With r2SCAN+rVV10, we obtain for the band of the O-H stretch of hydrogen-bonded OH bonded to Si (the lower in wavenumber of 2 such; one mode per cell) at the reacting site after the step O-SiMe3* + SiH2(NEt2)2 → O-SiH2(NEt2)* + SiMe3(NEt2) (earlier: SiMe3(NMe2) binds at O-H and loses NMe2 as HNMe2) on α-cristobalite SiO2(101) with 4.9 single silanols per nm² (1.6 nm² cell) (remark: such values missed their lab check in r2SCAN+rVV10; the product may have lower forms; rough for a hydrogen-bonded group) a Morse-corrected vibrational frequency of 2638 cm⁻¹.